| Crystal | Case | Functional | Remark | Result |
|---|---|---|---|---|
| amorphous In2O3 | O atom (bonded to 4 In; 3.94 Å from the defect) at an O vacancy (charge +2; the missing O was bonded to 4 In; nearest metals In at 2.2 Å, In at 2.4 Å, In at 2.4 Å, In at 2.7 Å and In at 4.0 Å) | HSE06 on r²SCAN geometries | such values missed their lab check; a learned potential made the glass | ¹⁷O quadrupolar coupling constant C_Q -2.51 MHz |
| wurtzite AlN co-doped with Ga (16.7% of cation sites) and La (16.7% of cation sites) | zero pressure, one Al32Ga8La8N48 SQS | DFT-PBEsol | - | ε⊥^S (static, E ⊥ c) 12.60; static dielectric constant along c at fixed strain 14.55 |